DFT results

With HSE06, we obtain for Cd3ZnHgSeTe4 (space group #6) (remark: doubtful: it includes the strain energy of another functional's geometry) an excess enthalpy over a mechanical mixture of R3m Cd3Hg2SeTe4 and R3m Cd3Zn2SeTe4 of -1.112 meV per atom. Calculations on Cd6ZnHg3Se2Te8 (space group #6) with PBEsol+D3(BJ) (remark: doubtful: it includes the strain energy of another functional's geometry) yield an excess enthalpy over a mechanical mixture of R3m Cd3Hg2SeTe4 and R3m Cd3Zn2SeTe4 of 0.981 meV per atom.